First-principles data

DFT-r2SCAN gives orthorhombic FeCoB$_2$ (Pmc2$_1$, orthorhombic) an average volume per atom of 7.8 Å3/atom.